Simulation summary

Q: What does LDA give for Al1 As3 Ga4 P2 (R3m)?
A: The calculated band-gap energy is 0.8 eV.

Q: What does MACE-MPA-0 (machine-learned potential) give for Zr2MgIn (I4/mmm)?
A: The V/N is 22 Å³ per atom.

Task: estimate the PBEsol+D4 result for B1 Ga1 N2 (P-4m2) (remark: doubtful: the cell and its end members may not have kept one structure).
Answer: GaN–BN mixing energy (F-43m endmembers as reference) 328.2 meV/atom

Task: estimate the GGA-PBEsol result for Li3 P1 Se4 (Pmn2₁) (at p = 6 GPa).
Answer: static εr 10